Relaxed structures from a DFT study of Sn on Se's site in MgZnSe2 (P-4m2)

They can include metastable forms and reference structures, such as a clean host or a free molecule. Learned potentials proposed many of the starting structures, and made any amorphous part.

A periodic cell (Mg12Se23SnZn12, charge -2), relaxed in r2SCAN+rVV10 with forces of up to 0.15 eV/Å left:
48
Lattice="-4.0806 -8.1612 -5.8158 4.0806 -8.1612 5.8158 -8.1612 4.0806 5.8158" pbc="T T T"
Zn -6.066 -6.1 -2.962
Zn -2.051 -10.141 -2.906
Zn -2.07 -6.107 -2.929
Se -2.064 -12.198 -1.582
Se -6.158 -8.194 -1.461
Se -1.967 -8.177 -1.458
Se -6.221 -4.03 -1.45
Se -1.986 -4.039 -1.463
Mg -4.093 -4.055 -0.078
Mg -4.022 -12.28 0.035
Mg -8.166 -8.161 0.046
Mg -4.063 -8.172 -0.04
Mg -8.259 -4.003 0.05
Sn 0.026 -14.279 1.391
Se -4.094 -10.203 1.517
Se -0.055 -10.124 1.532
Se -8.157 -6.087 1.52
Se -4.028 -6.096 1.459
Se 0.018 -6.128 1.548
Se -4.001 -2.054 1.519
Se 0.011 -2.119 1.537
Se -8.065 -2.014 1.601
Zn -6.063 -6.095 2.835
Zn 1.963 -10.254 2.892
Zn -6.131 -10.223 2.919
Zn -2.071 -10.211 2.939
Zn -2.034 -6.13 2.918
Zn -6.018 -2.031 2.896
Zn -1.994 -2.032 2.947
Zn 2.047 -6.131 2.967
Se -6.134 -12.303 4.229
Se 1.985 -8.217 4.239
Se -6.097 -8.116 4.201
Se -2.064 -8.152 4.32
Se -6.071 -4.083 4.284
Se -2.007 -4.099 4.32
Se -6.105 -0.005 4.311
Mg -8.162 -8.035 5.74
Mg -4.136 -8.209 5.827
Mg 0.017 -8.156 5.826
Mg -8.104 -4.057 5.83
Mg -4.052 -4.096 5.825
Mg -8.136 -0.03 5.842
Mg -8.197 3.956 5.75
Se -4.153 -6.146 7.319
Se -0.066 -6.149 7.352
Se -4.102 -2.058 7.356
Zn -2.091 -6.16 8.669

A periodic cell (Mg12Se23SnZn12), relaxed in r2SCAN+rVV10:
48
Lattice="-4.0806 -8.1612 -5.8158 4.0806 -8.1612 5.8158 -8.1612 4.0806 5.8158" pbc="T T T"
Zn -2.062 -10.044 -2.917
Zn -6.296 -6.076 -2.779
Se -2.184 -12.207 -1.719
Se -6.181 -8.158 -1.42
Se -1.934 -8.161 -1.378
Se -6.242 -4.025 -1.374
Se -1.958 -3.983 -1.341
Mg -4.07 -8.129 -0.007
Mg -4.108 -4.033 0.021
Mg 0.072 -8.402 0.138
Mg -8.187 -8.132 0.099
Mg -8.264 -3.99 0.133
Mg 0.052 -3.867 0.17
Se -0.045 -6.145 1.406
Se -0.02 -10.69 1.496
Se -4.034 -10.219 1.451
Se -4.064 -6.089 1.505
Se -0.009 -1.61 1.501
Se -8.159 -6.07 1.58
Se -8.061 -1.971 1.645
Se -4.067 -2.016 1.58
Sn 0.017 -14.157 1.834
Zn -6.047 -10.209 2.837
Zn 1.954 -6.139 2.797
Zn -2.061 -10.288 2.913
Zn -6.073 -6.051 2.898
Zn -2.019 -6.125 2.879
Zn -2.021 -1.956 2.924
Zn -6.059 -2.011 3.026
Zn -10.025 -1.968 3.11
Se 1.884 -8.193 4.143
Se -6.077 -12.229 4.235
Se -5.994 -8.152 4.185
Se -2.021 -8.191 4.231
Se -2.002 -4.061 4.236
Se -6.1 -4.088 4.37
Se -6.133 0.049 4.391
Mg -8.193 -8.394 5.34
Mg -4.033 -8.186 5.823
Mg -0.033 -8.172 5.834
Mg -4.01 -4.069 5.807
Mg 0.006 -4.128 5.804
Se -4.108 -6.124 7.317
Se -0.094 -6.137 7.353
Se -4.075 -2.055 7.366
Zn -6.137 -6.232 8.689
Zn -2.101 -6.148 8.731
Mg -4.162 -3.8 11.276

A periodic cell (Mg12Se23SnZn12, atomic moments summing to 1 μB), relaxed in r2SCAN+rVV10:
48
Lattice="-4.0806 -8.1612 -5.8158 4.0806 -8.1612 5.8158 -8.1612 4.0806 5.8158" pbc="T T T"
Zn -6.344 -6.091 -2.979
Se -2.1 -12.217 -1.559
Se -1.957 -8.159 -1.462
Se -6.135 -8.134 -1.527
Se -6.173 -4.067 -1.514
Se -1.98 -4.058 -1.462
Mg -8.14 -8.143 0.027
Mg -4.066 -8.133 -0.036
Mg -8.178 -4.051 0.047
Mg -4.086 -4.077 -0.036
Mg 0.039 -4.057 0.06
Se -4.109 -10.171 1.504
Se -8.136 -6.102 1.544
Se -4.07 -6.104 1.501
Se -0.005 -6.112 1.544
Se -7.984 -2.016 1.546
Se -4.018 -2.045 1.508
Se -0.041 -10.214 1.571
Se 0.034 -2.001 1.56
Sn 0.038 -14.259 1.694
Zn -6.132 -10.187 2.901
Zn -2.108 -10.194 2.929
Zn 1.995 -10.227 2.939
Zn -10.164 -6.064 2.925
Zn -6.08 -6.092 2.903
Zn -2.053 -6.106 2.91
Zn 2.032 -6.108 2.907
Zn -9.977 -2.03 2.929
Zn -2.019 -2.013 2.921
Zn -5.994 -2.029 2.95
Se -6.11 -12.226 4.288
Se 1.964 -8.155 4.269
Se -6.097 -8.142 4.276
Se -2.08 -8.143 4.29
Se -6.091 -4.075 4.317
Se -2.047 -4.062 4.285
Se -6.102 0.013 4.331
Mg -8.195 -7.997 5.672
Mg -0.047 -8.162 5.822
Mg -4.06 -4.071 5.834
Mg -0.025 -4.06 5.822
Mg -4.092 -8.149 5.851
Mg -8.103 -4.088 5.878
Se -0.19 -6.111 7.305
Se -4.153 -6.104 7.358
Se -4.091 -2.03 7.353
Zn -2.145 -6.127 8.756
Mg -4.125 -4.204 11.497

A periodic cell (Mg12Se23SnZn12, charge +2), relaxed in r2SCAN+rVV10:
48
Lattice="-4.0806 -8.1612 -5.8158 4.0806 -8.1612 5.8158 -8.1612 4.0806 5.8158" pbc="T T T"
Zn -2.153 -10.096 -3.055
Zn -6.321 -5.782 -2.965
Se -6.105 -7.95 -1.594
Se -2.065 -4.141 -1.454
Se -6.209 -3.961 -1.359
Se -2.011 -12.409 -1.348
Se -1.92 -8.339 -1.335
Mg -4.146 -8.187 -0.011
Mg -8.207 -4.194 0.146
Mg -4.128 -4.059 0.057
Mg 0 -3.998 0.091
Mg 0.089 -8.201 0.348
Sn -0.61 -13.525 0.857
Se -0.021 -10.648 1.441
Se -4.081 -10.216 1.498
Se -3.919 -6.138 1.468
Se -0.065 -1.839 1.505
Se 0.055 -6.056 1.621
Se -8.131 -2.113 1.595
Se -4.106 -2.064 1.611
Se -8.117 -6.259 1.714
Zn -6.083 -10.301 2.897
Zn -2.091 -10.234 2.904
Zn -5.765 -6.259 2.921
Zn -1.985 -6.083 2.995
Zn -6.102 -2.15 3.016
Zn -2.09 -1.898 2.982
Zn -9.646 -2.147 3.392
Se 1.983 -8.304 4.248
Se -2.023 -8.184 4.245
Se -6.008 -12.355 4.258
Se -6.056 -8.258 4.289
Se -2.058 -3.998 4.274
Se -6.183 -4.269 4.389
Se -6.138 -0.1 4.388
Mg -8.089 -6.777 4.543
Mg -8.091 -12.114 5.578
Mg -4.032 -8.231 5.833
Mg -0.037 -8.236 5.833
Mg -4.055 -4.148 5.848
Mg -4.022 -0.058 5.813
Mg -0.109 -4.127 5.882
Se -4.099 -6.202 7.346
Se -0.186 -6.199 7.321
Se -4.04 -2.1 7.356
Zn -6.114 -6.276 8.658
Zn -2.118 -6.275 8.77
Zn -6.033 -2.152 8.75

A periodic cell (Mg12Se23SnZn12, charge +2, atomic moments summing to 1 μB), relaxed in r2SCAN+rVV10 with forces of up to 0.14 eV/Å left:
48
Lattice="-4.0806 -8.1612 -5.8158 4.0806 -8.1612 5.8158 -8.1612 4.0806 5.8158" pbc="T T T"
Zn -6.309 -6.075 -2.944
Se -6.106 -8.092 -1.547
Se -6.144 -4.077 -1.53
Se -2.055 -4.136 -1.534
Se -1.926 -8.292 -1.388
Se -1.903 -12.426 -1.257
Mg -4.107 -8.202 0.015
Mg -8.154 -4.213 0.031
Mg -4.113 -4.097 -0.009
Mg -0.006 -3.993 0.03
Mg 0.085 -7.975 0.304
Sn -0.334 -13.554 0.865
Se -4.124 -10.22 1.536
Se -0.047 -10.231 1.475
Se -3.942 -6.139 1.477
Se -8.09 -2.141 1.514
Se -4.081 -2.105 1.566
Se -0.048 -1.943 1.577
Se -8.104 -6.239 1.652
Se 0.043 -5.926 1.686
Zn -10.251 -6.037 2.774
Zn -6.138 -10.295 2.928
Zn -2.102 -10.198 2.892
Zn -5.848 -6.256 2.875
Zn -2.014 -6.112 3.014
Zn -6.079 -2.147 2.961
Zn -2.097 -2.023 2.989
Zn -9.658 -2.132 3.27
Se 1.947 -8.305 4.249
Se -6.106 -12.325 4.325
Se -6.114 -8.234 4.309
Se -2.067 -8.194 4.289
Se -2.056 -4.056 4.337
Se -6.129 -0.1 4.342
Se -6.187 -4.241 4.361
Mg -8.075 -6.664 4.737
Mg -4.082 -8.209 5.84
Mg -0.053 -8.241 5.833
Mg -4.062 -0.085 5.833
Mg -4.086 -4.156 5.862
Mg -0.048 -4.111 5.884
Se -0.14 -6.189 7.324
Se -4.085 -6.197 7.363
Se -4.081 -2.111 7.374
Zn -6.146 -6.214 8.619
Zn -2.094 -6.219 8.787
Zn -6.049 -2.135 8.8
Mg -4.15 -4.105 11.502

A periodic cell (Mg12Se23SnZn12, charge +4), relaxed in r2SCAN+rVV10 with forces of up to 0.11 eV/Å left:
48
Lattice="-4.0806 -8.1612 -5.8158 4.0806 -8.1612 5.8158 -8.1612 4.0806 5.8158" pbc="T T T"
Zn -2.177 -10.19 -2.972
Zn -6.611 -6.12 -2.554
Se -2.195 -12.249 -1.626
Se -6.154 -8.18 -1.507
Se -6.078 -4.077 -1.491
Se -2.057 -8.245 -1.427
Se -2.031 -3.99 -1.407
Mg -4.145 -8.124 0.042
Mg -8.152 -8.188 0.069
Mg -8.003 -4.164 0.136
Mg -4.087 -4.128 0.101
Mg -0.087 -8.186 0.242
Mg -0.046 -4.051 0.239
Se -0.09 -10.393 1.535
Se -4.066 -10.188 1.503
Se -0.107 -1.847 1.533
Se -4.077 -6.149 1.619
Se -0.082 -6.119 1.611
Se -4.204 -2.06 1.581
Se -8.274 -2.014 1.558
Se -8.178 -6.177 1.653
Zn -6.098 -10.21 2.74
Zn 1.918 -10.219 2.848
Zn -2.122 -10.201 2.938
Zn -6.085 -5.901 2.851
Zn -2.162 -2.045 2.906
Zn -2.061 -6.114 3.039
Zn -5.998 -2.033 3.174
Zn -9.709 -2.038 3.532
Se 1.903 -8.166 4.207
Se -2.019 -8.193 4.319
Se -2.097 -4.041 4.303
Se -5.994 -12.142 4.369
Se -6.034 -8.285 4.375
Se -6.237 -4.092 4.439
Se -6.194 0.039 4.432
Mg -8.253 -7.32 5.081
Mg -4.087 -4.063 5.84
Mg -0.065 -4.034 5.805
Mg -0.011 -8.207 5.866
Mg -3.939 -8.042 5.897
Sn -6.796 -10.204 6.249
Se -0.035 -6.1 7.317
Se -4.113 -6.058 7.447
Se -4.104 -2.056 7.383
Zn -2.024 -6.341 8.622
Zn -6.153 -2.051 8.673
Mg -4.141 -4.908 10.904

A periodic cell (Mg12Se23SnZn12, charge -1, atomic moments summing to 0.5 μB), relaxed in r2SCAN+rVV10:
48
Lattice="-4.0806 -8.1612 -5.8158 4.0806 -8.1612 5.8158 -8.1612 4.0806 5.8158" pbc="T T T"
Zn -2.056 -10.099 -2.906
Zn -6.193 -6.089 -2.836
Se -2.117 -12.199 -1.625
Se -6.181 -8.185 -1.43
Se -1.954 -8.167 -1.42
Se -6.23 -4.011 -1.42
Se -1.983 -4.002 -1.416
Mg -4.053 -12.275 0.023
Mg -4.07 -8.142 -0.027
Mg -4.104 -4.043 -0.032
Mg -8.187 -8.146 0.078
Mg -8.251 -3.988 0.096
Mg 0.027 -3.997 0.087
Se -0.033 -10.324 1.489
Se -4.067 -10.197 1.49
Se -4.054 -6.089 1.487
Se -0.016 -6.114 1.499
Se -4.03 -2.032 1.543
Se 0.007 -1.893 1.51
Sn 0.007 -14.266 1.641
Se -8.157 -6.074 1.551
Se -8.067 -1.984 1.627
Zn 1.981 -10.255 2.883
Zn -6.09 -10.207 2.881
Zn -2.052 -10.225 2.913
Zn -6.076 -6.071 2.877
Zn -2.04 -6.116 2.909
Zn 2.004 -6.12 2.895
Zn -2.004 -1.996 2.932
Zn -10.132 -1.995 3.006
Zn -6.032 -2.014 2.954
Se -6.098 -12.256 4.239
Se 1.927 -8.186 4.206
Se -6.049 -8.132 4.209
Se -2.046 -8.159 4.284
Se -6.078 -4.073 4.321
Se -2.006 -4.072 4.288
Se -6.122 0.022 4.348
Mg -8.174 -8.203 5.583
Mg -4.082 -8.186 5.835
Mg -0.016 -8.149 5.843
Mg -4.034 -4.077 5.823
Mg -8.095 -4.138 5.885
Se -4.133 -6.124 7.328
Se -0.083 -6.132 7.368
Se -4.091 -2.053 7.369
Zn -2.101 -6.148 8.709
Mg -4.137 -4.012 11.421

A periodic cell (Mg12Se23SnZn12, charge +1, atomic moments summing to 0.5 μB), relaxed in r2SCAN+rVV10:
48
Lattice="-4.0806 -8.1612 -5.8158 4.0806 -8.1612 5.8158 -8.1612 4.0806 5.8158" pbc="T T T"
Zn -6.446 -6.08 -2.881
Se -2.22 -12.224 -1.758
Se -6.094 -8.121 -1.563
Se -1.933 -8.174 -1.429
Se -6.173 -4.079 -1.448
Se -1.897 -3.967 -1.283
Mg -8.1 -8.138 0.013
Mg -4.05 -8.138 -0.029
Mg -4.067 -4.06 0.037
Mg -8.201 -4.037 0.106
Se -4.046 -10.224 1.442
Se -0.022 -6.224 1.455
Se -4.057 -6.121 1.503
Se 0.012 -1.786 1.52
Se 0.016 -10.704 1.581
Se -8.125 -6.113 1.551
Se -8.087 -2.007 1.62
Se -4.093 -2.027 1.561
Sn 0.044 -13.857 1.856
Zn -6.057 -10.213 2.831
Zn -2.101 -10.269 2.917
Zn -6.059 -6.089 2.889
Zn -2.024 -6.145 2.88
Zn -10.185 -5.986 2.862
Zn -2.042 -2.008 2.881
Zn -6.079 -2.041 3.004
Zn -9.999 -1.931 3.153
Se -6.012 -8.181 4.212
Se -2.047 -8.206 4.234
Se 1.919 -8.156 4.192
Se -2.04 -4.077 4.213
Se -6.095 -12.194 4.289
Se -6.1 -4.122 4.342
Se -6.086 0.021 4.359
Mg -8.246 -8.144 5.272
Mg -4.044 -8.189 5.846
Mg -0.059 -8.193 5.815
Mg -4.028 -4.089 5.797
Mg -0.033 -4.102 5.762
Mg -8.088 -4.313 5.915
Mg -8.023 0.083 6.002
Se -4.112 -6.121 7.338
Se -0.185 -6.123 7.298
Se -4.04 -2.046 7.318
Zn -6.143 -2.079 8.583
Zn -6.066 -6.206 8.778
Zn -2.142 -6.131 8.783
Mg -4.167 -4.037 11.389

A periodic cell (Mg12Se23SnZn12, charge +3, atomic moments summing to 0.5 μB), relaxed in r2SCAN+rVV10 with forces of up to 0.15 eV/Å left:
48
Lattice="-4.0806 -8.1612 -5.8158 4.0806 -8.1612 5.8158 -8.1612 4.0806 5.8158" pbc="T T T"
Zn -2.31 -10.225 -2.949
Zn -6.645 -6.217 -2.583
Se -2.04 -12.202 -1.494
Se -6.109 -8.237 -1.474
Se -1.976 -8.2 -1.512
Se -6.109 -4.172 -1.495
Se -2.045 -4.064 -1.462
Mg -4.083 -12.256 0.049
Mg -4.05 -8.227 0.013
Mg 0.006 -4.029 0.045
Mg -8.12 -8.277 0.115
Mg -8.125 -4.162 0.117
Mg -4.074 -4.147 0.057
Mg -0.045 -8.051 0.219
Sn 0.498 -13.272 0.83
Se -0.017 -10.543 1.412
Se -3.962 -6.205 1.548
Se -0.147 -1.914 1.498
Se -4.119 -10.234 1.566
Se -0.006 -6.024 1.623
Se -8.025 -2.105 1.576
Se -4.133 -2.144 1.61
Se -8.155 -6.224 1.691
Zn -5.945 -5.983 2.763
Zn -2.103 -10.327 2.896
Zn 2.056 -6.084 2.941
Zn -6.124 -10.334 2.957
Zn -1.992 -6.158 3.046
Zn -2.125 -2.123 2.958
Zn -9.934 -1.964 3.016
Zn -6.086 -2.104 3.068
Se 1.893 -8.19 4.21
Se -2.009 -8.285 4.25
Se -6.071 -12.323 4.385
Se -6.19 -4.226 4.441
Se -2.05 -4.117 4.359
Se -6.08 -0.056 4.407
Se -6.151 -8.319 4.487
Mg -8.148 -6.609 4.49
Mg -0.044 -8.298 5.869
Mg -3.952 -8.218 5.872
Mg -4.055 -4.163 5.908
Se -0.082 -6.194 7.317
Se -4.078 -6.204 7.401
Se -4.071 -2.133 7.437
Zn -6.127 -6.176 8.701
Zn -2.076 -6.221 8.793
Mg -4.194 -4.168 11.391

A periodic cell (Mg12Se23SnZn12, charge +4), relaxed in r2SCAN+rVV10:
48
Lattice="-4.0806 -8.1612 -5.8158 4.0806 -8.1612 5.8158 -8.1612 4.0806 5.8158" pbc="T T T"
Zn -2.166 -10.184 -2.939
Zn -6.634 -6.129 -2.598
Se -2.207 -12.255 -1.619
Se -6.186 -8.177 -1.522
Se -6.1 -4.089 -1.53
Se -2.08 -8.222 -1.44
Se -2.062 -4.002 -1.45
Mg -4.176 -8.126 0.024
Mg -8.029 -4.181 0.087
Mg -4.108 -4.141 0.062
Mg -0.104 -8.168 0.214
Mg -0.063 -4.024 0.158
Se -0.081 -10.348 1.538
Se -4.094 -10.193 1.489
Se -4.198 -2.069 1.539
Se -8.258 -2.018 1.519
Se -8.207 -6.172 1.625
Se -4.102 -6.149 1.597
Se -0.096 -6.084 1.566
Se -0.112 -1.902 1.568
Zn -6.134 -10.23 2.723
Zn 1.946 -10.22 2.849
Zn 1.973 -6.122 2.84
Zn -6.12 -5.834 2.788
Zn -2.134 -10.21 2.902
Zn -2.18 -2.052 2.906
Zn -2.07 -6.103 2.997
Zn -5.964 -2.04 3.153
Zn -9.703 -2.034 3.498
Se 1.872 -8.161 4.187
Se -6.051 -8.286 4.348
Se -2.031 -8.192 4.267
Se -2.119 -4.051 4.291
Se -6.042 -12.163 4.352
Se -6.255 -4.081 4.416
Se -6.199 0.021 4.394
Mg -8.267 -7.405 5.163
Mg -0.049 -8.204 5.84
Mg -3.941 -8.035 5.845
Mg -4.11 -4.068 5.822
Mg -0.092 -4.044 5.797
Mg -4.1 -0.033 5.875
Sn -6.713 -10.166 6.23
Se -0.088 -6.108 7.305
Se -4.137 -6.073 7.398
Se -4.136 -2.063 7.367
Zn -2.088 -6.333 8.622
Mg -4.21 -4.63 11.144

A periodic cell (Mg12Se23SnZn12, charge +2), relaxed in r2SCAN+rVV10 with forces of up to 0.12 eV/Å left:
48
Lattice="-4.0806 -8.1612 -5.8158 4.0806 -8.1612 5.8158 -8.1612 4.0806 5.8158" pbc="T T T"
Zn -6.571 -6.16 -3.065
Zn -2.147 -10.152 -2.95
Se -2.181 -12.242 -1.594
Se -6.141 -8.097 -1.621
Se -2.025 -8.131 -1.552
Se -6.074 -4.162 -1.567
Se -1.945 -4.005 -1.353
Mg -4.1 -8.174 -0.08
Mg -8.121 -8.195 0.006
Mg -0.062 -8.104 0.054
Mg -8.106 -4.188 0.103
Mg -4.053 -4.095 0.055
Mg 0.072 -4.085 0.159
Se -0.045 -10.611 1.543
Se -4.134 -10.22 1.454
Se -4.053 -6.18 1.484
Se -8.143 -6.226 1.64
Se -0.033 -6.161 1.609
Se -8.1 -2.112 1.559
Se -4.164 -2.088 1.58
Se -0.084 -1.945 1.554
Sn -0.169 -13.406 1.871
Zn -6.131 -10.289 2.868
Zn -2.186 -10.255 2.894
Zn -5.984 -6.251 2.905
Zn -2.146 -2.042 2.931
Zn -10.104 -1.876 2.92
Zn 2.027 -10.251 2.961
Zn -2.092 -6.151 2.954
Zn -6.15 -2.146 3.024
Se -2.082 -8.239 4.249
Se 1.918 -8.152 4.244
Se -6.023 -12.295 4.309
Se -6.046 -8.304 4.325
Se -2.118 -4.088 4.273
Se -6.19 -4.253 4.371
Se -6.128 -0.084 4.378
Mg -8.171 -7.156 4.837
Mg -0.089 -8.277 5.814
Mg -4.111 -4.145 5.847
Mg -0.094 -4.105 5.797
Mg -4.032 -8.218 5.894
Se -0.346 -6.184 7.221
Se -4.074 -2.086 7.33
Se -4.162 -6.164 7.382
Zn -6.091 -2.039 8.678
Zn -2.185 -6.231 8.813
Mg -4.116 -4.429 11.285

A periodic cell (Mg12Se23SnZn12, charge +2), relaxed in r2SCAN+rVV10:
48
Lattice="-4.0806 -8.1612 -5.8158 4.0806 -8.1612 5.8158 -8.1612 4.0806 5.8158" pbc="T T T"
Sn -4.179 -6.896 -3.696
Zn -6.63 -5.964 -3.031
Se -5.918 -8.022 -1.665
Se -2.131 -12.284 -1.636
Se -6.118 -4.102 -1.575
Se -1.959 -4.129 -1.442
Se -1.791 -8.354 -1.261
Mg -8.053 -8.08 -0.029
Mg -4.06 -4.091 -0.006
Mg -3.941 -8.137 0.059
Mg -8.115 -4.045 0.061
Se -4.116 -10.193 1.511
Se -8.073 -6.103 1.535
Se -4.082 -6.098 1.529
Se -0.022 -6.041 1.501
Se -4.104 -2.019 1.496
Se -0.053 -10.361 1.593
Se -8.134 -2.037 1.605
Se 0.079 -1.647 1.592
Zn -2.09 -1.994 2.839
Zn 1.995 -10.357 2.886
Zn -6.136 -10.155 2.875
Zn -2.127 -10.179 2.918
Zn -2.054 -6.099 2.897
Zn -10.046 -6.096 2.953
Zn -6.063 -6.099 2.961
Zn -6.097 -2.027 2.964
Zn -10.009 -2.239 3.178
Se 1.816 -8.186 4.08
Se -2.03 -4.007 4.197
Se -6.056 -12.174 4.293
Se -6.092 -8.174 4.318
Se -2.121 -8.143 4.267
Se -6.06 -4.066 4.328
Se -6.041 0.059 4.317
Mg -8.242 -7.901 5.529
Mg -0.043 -3.986 5.742
Mg -0.084 -8.183 5.765
Mg -4.009 -4.064 5.791
Mg -4.084 -8.162 5.895
Mg -8.064 0.099 5.857
Mg -7.933 -4.139 6.03
Se -0.313 -6.074 7.165
Se -4.035 -1.993 7.266
Se -4.151 -6.081 7.352
Zn -6.103 -2.032 8.571
Zn -2.161 -6.087 8.753
Mg -4.222 -4.422 11.048

A periodic cell (Mg12Se23SnZn12, charge +1, atomic moments summing to 0.5 μB), relaxed in r2SCAN+rVV10:
48
Lattice="-4.0806 -8.1612 -5.8158 4.0806 -8.1612 5.8158 -8.1612 4.0806 5.8158" pbc="T T T"
Zn -6.47 -6.05 -2.742
Zn -1.89 -6.011 -2.576
Se -2.247 -12.194 -1.79
Se -6.115 -8.116 -1.527
Se -1.951 -8.179 -1.406
Se -6.19 -4.026 -1.426
Se -1.925 -3.928 -1.295
Mg -8.14 -8.125 0.027
Mg -4.062 -8.12 -0.008
Mg -4.08 -4.029 0.044
Mg 0.067 -8.385 0.106
Mg -8.24 -4.001 0.107
Mg 0.117 -3.924 0.169
Se -4.054 -10.208 1.445
Se -0.055 -6.176 1.413
Se 0.004 -10.701 1.543
Se -8.152 -6.083 1.541
Se -4.079 -6.093 1.502
Se -0.023 -1.69 1.485
Se -8.168 -1.976 1.632
Se -4.133 -1.993 1.561
Sn 0.045 -13.919 1.818
Zn -6.072 -10.197 2.819
Zn -10.222 -5.954 2.839
Zn -2.087 -10.246 2.89
Zn -6.086 -6.064 2.886
Zn -2.037 -6.113 2.867
Zn -2.063 -1.971 2.858
Zn -6.133 -2.012 2.997
Se 1.886 -8.153 4.135
Se -6.036 -8.16 4.191
Se -2.056 -8.182 4.219
Se -2.048 -4.041 4.198
Se -6.1 -12.189 4.254
Se -6.124 -4.092 4.332
Se -6.104 0.053 4.344
Mg -8.28 -8.209 5.257
Mg -0.041 -4.074 5.75
Mg -4.063 -8.176 5.822
Mg -0.058 -8.172 5.796
Mg -4.042 -4.062 5.775
Se -4.094 -6.105 7.307
Se -0.109 -6.101 7.294
Se -4.068 -2.034 7.315
Zn -6.189 -2.054 8.559
Zn -6.076 -6.199 8.723
Zn -2.11 -6.116 8.738
Mg -4.195 -3.917 11.324

A periodic cell (Mg12Se23SnZn12, charge +1, atomic moments summing to 0.5 μB), relaxed in r2SCAN+rVV10:
48
Lattice="-4.0806 -8.1612 -5.8158 4.0806 -8.1612 5.8158 -8.1612 4.0806 5.8158" pbc="T T T"
Zn -6.451 -6.074 -2.708
Zn -1.864 -6.049 -2.54
Se -2.219 -12.213 -1.761
Se -6.111 -8.14 -1.491
Se -1.933 -8.203 -1.364
Se -6.172 -4.039 -1.414
Se -1.924 -3.947 -1.294
Mg -4.051 -8.129 0.025
Mg 0.09 -8.386 0.141
Mg -8.143 -8.134 0.055
Mg -8.223 -4.014 0.121
Mg -4.071 -4.041 0.065
Mg 0.115 -3.905 0.178
Se -0.046 -6.159 1.423
Se 0.012 -10.68 1.539
Se -4.039 -10.22 1.467
Se -4.071 -6.1 1.531
Se -0.009 -1.667 1.51
Se -8.146 -6.09 1.565
Se -8.158 -1.989 1.649
Se -4.121 -2 1.579
Sn 0.066 -14.054 1.844
Zn -6.061 -10.208 2.831
Zn -2.06 -10.259 2.898
Zn -6.082 -6.077 2.914
Zn -2.02 -6.124 2.886
Zn -10.209 -5.971 2.874
Zn -2.055 -1.984 2.878
Zn -6.122 -2.018 3.015
Se 1.889 -8.184 4.122
Se -6.033 -8.179 4.214
Se -2.041 -8.195 4.233
Se -2.026 -4.051 4.216
Se -6.077 -12.204 4.261
Se -6.111 -4.096 4.351
Se -6.099 0.05 4.36
Mg -8.262 -8.245 5.318
Mg -4.049 -8.191 5.831
Mg -0.038 -8.185 5.805
Mg -4.026 -4.073 5.786
Mg -0.02 -4.082 5.768
Se -4.07 -6.121 7.314
Se -0.076 -6.115 7.31
Se -4.058 -2.048 7.331
Zn -6.184 -2.062 8.572
Zn -6.07 -6.232 8.701
Zn -2.085 -6.125 8.746
Mg -4.187 -3.938 11.293

A periodic cell (Mg12Se23SnZn12), relaxed in r2SCAN+rVV10 with forces of up to 0.11 eV/Å left:
48
Lattice="-4.0806 -8.1612 -5.8158 4.0806 -8.1612 5.8158 -8.1612 4.0806 5.8158" pbc="T T T"
Sn -4.045 -6.357 -4.038
Zn -2.038 -10.05 -2.863
Zn -6.246 -6.167 -2.8
Se -2.151 -12.225 -1.682
Se -6.187 -4.073 -1.454
Se -6.227 -8.189 -1.354
Se -1.989 -4.038 -1.417
Se -1.923 -8.183 -1.326
Mg -4.083 -8.13 0.009
Mg -4.104 -4.058 0.004
Mg -8.239 -8.155 0.134
Mg -8.2 -4.025 0.083
Mg 0.007 -3.804 0.113
Mg 0.101 -8.311 0.154
Se -0.057 -6.05 1.412
Se -0.022 -10.563 1.452
Se -4.032 -10.222 1.454
Se -4.093 -6.093 1.525
Se -0.008 -1.496 1.539
Se -8.174 -6.073 1.587
Se -8.046 -2.002 1.606
Se -4.06 -2.025 1.557
Zn -6.039 -10.216 2.823
Zn 1.93 -6.126 2.797
Zn -2.038 -10.285 2.885
Zn -6.101 -6.083 2.925
Zn -2.037 -6.111 2.873
Zn -2.051 -1.931 2.947
Zn -6.055 -2.02 3.002
Zn -10.02 -2.066 3.067
Se 1.854 -8.229 4.075
Se -6.017 -12.267 4.18
Se -6.045 -8.188 4.212
Se -2.029 -8.19 4.208
Se -2 -4.05 4.227
Se -6.089 -4.085 4.354
Se -6.147 0.048 4.371
Mg -8.202 -8.421 5.488
Mg -4.038 -8.205 5.794
Mg -0.031 -8.189 5.8
Mg -4.008 -4.082 5.8
Mg 0 -4.124 5.8
Se -0.051 -6.161 7.318
Se -4.092 -6.149 7.298
Se -4.09 -2.084 7.385
Zn -6.15 -6.275 8.633
Zn -2.06 -6.179 8.676
Mg -4.149 -3.848 11.094

A periodic cell (Mg12Se23SnZn12), relaxed in r2SCAN+rVV10:
48
Lattice="-4.0806 -8.1612 -5.8158 4.0806 -8.1612 5.8158 -8.1612 4.0806 5.8158" pbc="T T T"
Zn -2.062 -10.059 -2.938
Zn -6.287 -6.034 -2.8
Se -2.183 -12.224 -1.742
Se -6.153 -8.142 -1.463
Se -1.939 -8.172 -1.412
Se -6.252 -4.013 -1.355
Se -1.944 -3.979 -1.317
Mg -4.064 -8.144 -0.025
Mg -4.107 -4.036 0.017
Mg 0.067 -8.434 0.105
Mg -8.153 -8.144 0.063
Mg -8.276 -3.999 0.141
Mg 0.078 -3.932 0.17
Se -4.018 -10.234 1.439
Se -0.031 -6.2 1.413
Se -0.003 -10.734 1.521
Se -4.049 -6.103 1.487
Se -0.003 -1.689 1.489
Se -8.155 -6.093 1.566
Se -4.069 -2.02 1.578
Se -8.08 -1.978 1.651
Sn 0.008 -14.021 1.804
Zn -6.033 -10.228 2.817
Zn -2.064 -10.295 2.924
Zn -6.06 -6.068 2.863
Zn -2.014 -6.136 2.867
Zn -2.018 -1.961 2.913
Zn -6.063 -2.033 3.01
Zn -10.054 -1.951 3.111
Se -6.092 -12.227 4.239
Se -5.974 -8.163 4.154
Se -2.015 -8.195 4.226
Se 1.91 -8.191 4.164
Se -2.003 -4.071 4.217
Se -6.093 -4.118 4.349
Se -6.116 0.026 4.376
Mg -8.179 -8.387 5.282
Mg -4.031 -8.2 5.82
Mg -0.031 -8.172 5.835
Mg -4.008 -4.091 5.794
Mg 0.006 -4.139 5.786
Se -4.105 -6.135 7.319
Se -4.062 -2.065 7.345
Se -0.102 -6.134 7.353
Zn -6.192 -2.083 8.601
Zn -6.111 -6.232 8.721
Zn -2.105 -6.154 8.741
Mg -4.151 -3.823 11.344
